Simulation summary

formula, system, expt., functional, result
vacancy-ordered double perovskite Cl6Rb2Zr, -, -, HSE06@PBE, calculated electronic band gap 5.3 eV
akimotoite (MgO3Si), biaxially strained by -1.5% in the (0001) plane, "unstrained MgO3Si (akimotoite, R-3): a = 4.744, c = 13.566 Å (298 K); unstrained MgO3Si (ilmenite, R-3): density = 3.8 g/cm³ (298 K)", DFT-PBEsol, cell length a 4.677 angstrom; length of lattice vector c 13.67 angstrom; mass per unit volume 3.862 g/cm3; mean NN distance 1.803 angstrom; shortest bond length from Mg to its first coordination sphere 1.978 angstrom; distance from Mg to its farthest first-shell neighbor 2.158 angstrom